DFT results

DFT (PBEsol) predicts that Nb$_2$TaK$_3$O$_9$ (space group Cmmm) has a unit-cell parameter a of 5.637 Å, a b-axis length of 16.91 Å, a unit-cell edge length c of 3.986 Å, a calculated density of 5.489 g/cm^3, an average nearest-neighbor distance of 2.156 Å and a mean nearest-neighbour (NN) distance of niobium for a coordination number of 6 of 1.993 Å.